PBEsol gives hexagonal VB<sub>2</sub> a ρ(300 K) of 7.6 micro-ohm cm. In the lab, it shows a resistivity of 22.7 μΩ cm (298 K, probably sintered sample).
PBEsol gives rock-salt LaS (Fm-3m) a ρ(300 K) of 14.4 micro-ohm cm. In the lab, it shows a resistivity of 30 μΩ cm (NaCl type).
PBEsol gives Y<sub>2</sub>C (No. 166) (pressurized to 6 GPa) a ρ(300 K) of 48.0 micro-ohm cm. In the lab, Y2C (R-3m) at ambient pressure shows a resistivity of 446 μΩ cm (293 K).
r2SCAN gives Pt (Fm-3m) (remark: doubtful) a ρ(300 K) of 10.5 micro-ohm cm. In experiments on it, the resistivity is 10 μΩ cm (293 K, wire).
r2SCAN predicts that CsCl-type OsSi (remark: doubtful) has a ρ(300 K) of 4.6 micro-ohm cm.
r2SCAN predicts that γ-TiAl (P4/mmm) has a ρ(300 K) of 17.1 micro-ohm cm. In the lab, TiAl (phase not stated) shows a resistivity of 48.5 μΩ cm (fused sample).
PBEsol gives CuAl3 (I4/mmm) a ρ(300 K) of 4.8 micro-ohm cm.
PBEsol predicts that Zr<sub>2</sub>HfN<sub>3</sub> (No. 164) (constrained to the Zr<sub>2</sub>TiN<sub>3</sub> lattice) has a ρ(300 K) of 9.3 micro-ohm cm.